| Compound | Space group | System | Method | Result |
|---|---|---|---|---|
| Al17O21N3 | No. 8 | - | r²SCAN+rVV10 | density 3.72 g/cm³; decomposition energy ΔE_d (compound minus competing phases) 57 meV/atom; cohesion energy 6.43 eV atom⁻¹ |
| LuPaZrO6 | C2/c | ion: O, by: vacancy, directions: 3 | HSE06 (on a learned potential's structures, which DFT didn't relax again where its forces were small, with any size correction from that potential's own relaxations, and in HSE06's lattice) | V_O diffusion barrier E_mig for transport in all three directions at the HSE06 level 0.57 eV |
| orthorhombic CaGe2O5 | - | - | r²SCANh | formation energy per atom -2.29 eV atom⁻¹ |
| Zr2Be17 | No. 166 | (10-14)-oriented surface | r²SCAN+rVV10 | surface formation energy 3.00 J/m^2 |
| RaLaSiO2N2H | Pnma | - | r²SCAN+rVV10 | mean atomic volume 13.6 Å^3/atom |
| Mg3W2O10 | P42/mnm | - | r²SCAN+U | rigidity modulus 74 GPa; modulus of elasticity in tension 192 GPa |
| ZrIr2Zn | No. 123 | - | r2SCAN meta-GGA | mean atomic volume 15.5 Å^3/atom |
| Zn2AsBr | Pna21 | - | r²SCAN+rVV10 | bulk modulus K 43 GPa |